First-principles data

| Formula | Symmetry | Theory | Electron effective mass [m_0] |
|---|---|---|---|
| thortveitite-type Ca2As2O7 | C2/m | r²SCAN | 0.54 |
| Zn2SbI | P-4m2 | r²SCAN+rVV10 | 0.19 |